First-principles data

The step along [010] on the Al-terminated (100) surface of cubic NiAl (No. 221) (unreconstructed single-layer step, vicinal (301) surface, terrace width 8.6 Å, most stable edge termination in PBEsol at mid-range chemical potentials, lowest-coordinated atom 8-fold Al, deficit of 0.5 Al atoms per period relative to bulk plus terraces, for the 9-fold coordinated Al atom (cutoff 2.98 Å)) was studied in DFT-PBEsol, where its outward displacement from the bulk position normal to the vicinal surface equals -0.01 angstrom and its mean signed deviation of bond lengths from their bulk values equals -0.8 %. A kink on the close-packed B-type step (triangular microfacet) on the (111) surface of cubic Cu (No. 225) (unreconstructed kinked (9 11 5) surface with 7.3 Å terraces and a kink every 6.3 Å, mean over Cu sites with CN = 9 (r_cut = 3.03 Å)) was studied in DFT-PBEsol, where its outward displacement from the bulk position normal to the vicinal surface equals -0.01 angstrom, its mean signed deviation of bond lengths from their bulk values equals -0.6 % and its occupied d-band center relative to the Fermi level equals -2.58 eV. Within DFT-r2SCAN, a (110)-oriented cubic TiC surface (No. 225) (15.3 Å thick slab, relaxed (1×1) surface cell, cleaved between planes 1.53 Å apart, both surfaces terminated by Ti and C, topmost C atom) is found to have an out-of-plane displacement Δz from the bulk site (positive outward) of -0.01 angstrom, a lateral atomic relaxation from the bulk-truncated position of 0.00 angstrom, a QTAIM atomic charge of -1.56 e and a shortest C-Ti interatomic distance of 2.134 angstrom. a (110)-oriented cubic Fe surface (No. 229) (slab thickness 15.8 Å, 1×1 surface unit cell, geometry optimized, interplanar distance at the cut 1.97 Å, uppermost Fe atom) was studied in DFT-PBEsol, where its out-of-plane displacement Δz from the bulk site (positive outward) equals -0.01 angstrom, its lateral atomic relaxation from the bulk-truncated position equals 0.00 angstrom, its QTAIM atomic charge equals -0.02 e, its d_min(Fe-Fe) equals 2.412 angstrom and its site-resolved magnetic moment equals 2.42 μ_B. The {100}-microfaceted close-packed step (A step) on the (111) surface of NiSi2 (fluorite structure, unreconstructed, terrace ending in a whole Si-Ni-Si layer, one layer high, from the vicinal (223) surface with terraces 15.4 Å wide, third lowest-energy edge termination in PBEsol at midway chemical potentials, whose least coordinated atom is Ni with 4 neighbours, with 1 fewer Si atom per period than the crystal and its terraces would have, mean over the Si atoms with 9 neighbours within 2.80 Å) was studied in DFT-PBEsol, where its outward displacement from the bulk position normal to the vicinal surface equals -0.01 angstrom and its mean signed deviation of bond lengths from their bulk values equals -0.7 %. The step running along the [010] direction on the (100) facet of cubic Mo (No. 229) (mean for Mo atoms coordinated by 13 atoms within 3.25 Å, non-reconstructed (501) vicinal with single-height steps separating terraces of width 7.8 Å) was studied in DFT-PBEsol, where its outward displacement from the bulk position normal to the vicinal surface equals 0.04 angstrom, its mean signed deviation of bond lengths from their bulk values equals -0.6 % and its occupied d-band center relative to the Fermi level equals -2.83 eV. Within DFT-PBEsol, B-steps, running along a close-packed direction with triangular microfacets, on the (111) surface of CoSi2 (fluorite structure, unreconstructed, terrace ending in a whole Si-Co-Si layer, one layer high, from the vicinal (553) surface with terraces 14.1 Å wide, second lowest-energy edge termination in PBEsol at midway chemical potentials, whose least coordinated atom is Si with 4 neighbours, with 1 more Si atom per period than the crystal and its terraces would have, for the Co atom with 6 neighbours within 2.76 Å) is found to have an outward displacement from the bulk position normal to the vicinal surface of 0.00 angstrom, a mean signed deviation of bond lengths from their bulk values of -0.1 % and an occupied d-band center relative to the Fermi level of -1.92 eV. a (310)-oriented cubic RuAl surface (No. 221) (Ru atom 1.62 Å beneath the outermost atom of a relaxed 1×1 slab, Ru–Al-terminated on both sides, thickness 16.0 Å, interlayer spacing 0.94 Å at the cleavage plane) was studied in DFT-r2SCAN (remark: r2SCAN probably overstates the clean faces' magnetism), where its out-of-plane displacement Δz from the bulk site (positive outward) equals 0.12 angstrom, its lateral atomic relaxation from the bulk-truncated position equals 0.00 angstrom, its QTAIM atomic charge equals -2.45 e, its shortest Ru-Al interatomic distance equals 2.464 angstrom and its site-resolved magnetic moment equals 0.02 μ_B. Within DFT-PBEsol, the step running along the [1-11] direction on the (110) facet of MoSi2 (C11b structure, unreconstructed, one layer high, from the vicinal (2 1 -1) surface with terraces 5.9 Å wide, lowest-energy edge termination in PBEsol at midway chemical potentials, whose least coordinated atom is Si with 5 neighbours, stoichiometric, mean over the Si atoms with 8 neighbours within 3.13 Å) is found to have an outward displacement from the bulk position normal to the vicinal surface of -0.04 angstrom and a mean signed deviation of bond lengths from their bulk values of -0.8 %. The (110) surface of IrAl (Pm-3m) (16.9 Å slab, relaxed in the 1×1 cell, cut between atomic planes 2.12 Å apart, with Ir and Al outermost on both sides, for the Al atom 2.20 Å below the outermost atom) was studied in DFT-r2SCAN, where its out-of-plane displacement Δz from the bulk site (positive outward) equals 0.04 angstrom, its lateral atomic relaxation from the bulk-truncated position equals 0.00 angstrom, its QTAIM atomic charge equals 2.25 e and its shortest Al-Ir interatomic distance equals 2.48 angstrom. Within DFT-r2SCAN, a (110)-oriented tetragonal WSi2 surface (No. 139) (C11b-type, relaxed 1×1 slab of thickness 15.9 Å, cleaved between layers 2.27 Å apart, each surface terminated by W and Si, W site at a depth of 2.33 Å from the outermost atom) is found to have an out-of-plane displacement Δz from the bulk site (positive outward) of -0.03 angstrom, a lateral atomic relaxation from the bulk-truncated position of 0.00 angstrom, a QTAIM atomic charge of 0.12 e and a shortest W-Si interatomic distance of 2.587 angstrom. a (0001)-oriented trigonal La2O3 surface (No. 164) (A-type structure, 18.4 Å slab, relaxed in the 1×1 cell, cut between atomic planes 1.79 Å apart, with O outermost on both sides, for the outermost O atom) was studied in DFT-r2SCAN, where its out-of-plane displacement Δz from the bulk site (positive outward) equals -0.05 angstrom, its lateral atomic relaxation from the bulk-truncated position equals 0.00 angstrom, its QTAIM atomic charge equals -1.38 e and its shortest O-La interatomic distance equals 2.35 angstrom. a (110)-oriented cubic BaF2 surface (No. 225) (cubic fluorite, top and bottom both Ba+F terminated, layer spacing 2.19 Å at the cleavage plane, slab thickness 15.3 Å, 1×1 cell, relaxed, F site at depth 2.13 Å relative to the top atom) was studied in DFT-r2SCAN, where its out-of-plane displacement Δz from the bulk site (positive outward) equals -0.01 angstrom, its lateral atomic relaxation from the bulk-truncated position equals 0.01 angstrom, its QTAIM atomic charge equals -0.85 e and its shortest F-Ba interatomic distance equals 2.571 angstrom. a (110)-oriented cubic BN surface (No. 216) (19.1 Å thick slab, relaxed (1×1) surface cell, cleaved between planes 1.28 Å apart, both surfaces terminated by B and N, topmost N atom) was studied in DFT-r2SCAN, where its out-of-plane displacement Δz from the bulk site (positive outward) equals 0.00 angstrom, its lateral atomic relaxation from the bulk-truncated position equals 0.06 angstrom, its QTAIM atomic charge equals -2.24 e and its shortest N-B interatomic distance equals 1.453 angstrom. The step running along the [011] direction on the (100) facet of cubic TiN (No. 225) (single-height unreconstructed steps separated by 13.4 Å terraces on (9 -1 1), energetically preferred edge termination in PBEsol at the centre of the chemical potential window, lowest coordination number 3 on N, surplus of 0.5 N atoms per period with respect to bulk and terraces, averaged over Ti sites having 5 neighbours out to 2.53 Å) was studied in DFT-PBEsol, where its outward displacement from the bulk position normal to the vicinal surface equals -0.13 angstrom, its mean signed deviation of bond lengths from their bulk values equals -2.2 % and its occupied d-band center relative to the Fermi level equals -3.63 eV. Within DFT-PBEsol, the {100}-microfaceted close-packed step (A step) on the (111) surface of cubic Rh (No. 225) (vicinal (335), 8.5 Å terraces, step height 1 ML, no reconstruction, Rh site with CN = 7 for r_cut = 3.20 Å) is found to have an outward displacement from the bulk position normal to the vicinal surface of -0.13 angstrom, a mean signed deviation of bond lengths from their bulk values of -1.9 % and an occupied d-band center relative to the Fermi level of -2.31 eV. a (100)-oriented monoclinic Ga2O3 surface (No. 12) (β-gallia-type structure, axes b < c < a, β = 104°, 17.9 Å slab, relaxed in the 1×1 cell, cut between atomic planes 1.83 Å apart, with O outermost on both sides, for the O atom 2.17 Å below the outermost atom) was studied in DFT-r2SCAN, where its out-of-plane displacement Δz from the bulk site (positive outward) equals -0.07 angstrom, its lateral atomic relaxation from the bulk-truncated position equals 0.03 angstrom, its QTAIM atomic charge equals -1.31 e and its shortest O-Ga interatomic distance equals 1.832 angstrom. Within DFT-PBEsol, the alternating A- and B-type close-packed steps on the (0001) surface of hexagonal Co (No. 194) (vicinal (01-16), 6.4 Å terraces, step height 1 ML, no reconstruction, avg. of 2 alternating steps, avg. over Co sites with CN = 9 for r_cut = 2.92 Å) is found to have an outward displacement from the bulk position normal to the vicinal surface of -0.05 angstrom, a mean signed deviation of bond lengths from their bulk values of -1.1 %, an occupied d-band center relative to the Fermi level of -2.05 eV and a site-resolved magnetic moment of 1.70 μ_B. The step running along the [001] direction on the (110) facet of cubic Ag (No. 225) (mean for Ag atoms coordinated by 7 atoms within 3.44 Å, non-reconstructed (650) vicinal with single-height steps separating terraces of width 15.8 Å) was studied in DFT-PBEsol, where its outward displacement from the bulk position normal to the vicinal surface equals -0.11 angstrom, its mean signed deviation of bond lengths from their bulk values equals -1.7 % and its occupied d-band center relative to the Fermi level equals -4.03 eV. Within DFT-PBEsol, the open [11-2] step on the (111) surface of Al3Sc (L12 structure, unreconstructed, one layer high, from the vicinal (243) surface with terraces 8.6 Å wide, second lowest-energy edge termination in PBEsol at midway chemical potentials, whose least coordinated atom is Al with 6 neighbours, with 0.33 fewer Sc atoms per period than the crystal and its terraces would have, mean over the Al atoms with 6 neighbours within 3.46 Å) is found to have an outward displacement from the bulk position normal to the vicinal surface of -0.04 angstrom and a mean signed deviation of bond lengths from their bulk values of -2.1 %. The open [1-100] step on the (0001) surface of hexagonal Ti (No. 194) (vicinal (11-24), 2.9 Å terraces, step height 1 ML, no reconstruction, avg. of 2 alternating steps, avg. over Ti sites with CN = 11 for r_cut = 3.41 Å) was studied in DFT-PBEsol, where its outward displacement from the bulk position normal to the vicinal surface equals 0.07 angstrom, its mean signed deviation of bond lengths from their bulk values equals -0.5 % and its occupied d-band center relative to the Fermi level equals -1.17 eV. a (211)-oriented cubic NbC surface (No. 225) (15.6 Å slab, relaxed in the 1×1 cell, a cut that shares one atomic plane's atoms between the two sides, with C outermost on one side and Nb on the other, on the side cut with C outermost, for the C atom 0.45 Å below the outermost atom) was studied in DFT-r2SCAN (remark: may depend on the slab's thickness; r2SCAN probably overstates the clean faces' magnetism), where its out-of-plane displacement Δz from the bulk site (positive outward) equals 0.10 angstrom, its lateral atomic relaxation from the bulk-truncated position equals 0.28 angstrom, its QTAIM atomic charge equals -0.69 e and its d_min(C-C) equals 1.327 angstrom. a (0001)-oriented hexagonal TaN surface (No. 187) (WC-type structure, 17.3 Å slab, relaxed in the 1×1 cell, cut between atomic planes 1.44 Å apart, with Ta outermost on one side and N on the other, on the side cut with N outermost, for the Ta atom 1.04 Å below the outermost atom) was studied in DFT-r2SCAN (remark: r2SCAN probably overstates the clean faces' magnetism), where its out-of-plane displacement Δz from the bulk site (positive outward) equals 0.09 angstrom, its lateral atomic relaxation from the bulk-truncated position equals 0.00 angstrom, its QTAIM atomic charge equals 2.05 e and its shortest Ta-N interatomic distance equals 1.987 angstrom. Within DFT-PBEsol, the step running along the [1-10] direction on the (110) facet of cubic Ta (No. 229) (vicinal (7 7 -2), 11.5 Å terraces, step height 1 ML, no reconstruction, Ta site with CN = 9 for r_cut = 3.41 Å) is found to have an outward displacement from the bulk position normal to the vicinal surface of -0.14 angstrom, a mean signed deviation of bond lengths from their bulk values of -2.1 % and an occupied d-band center relative to the Fermi level of -1.55 eV.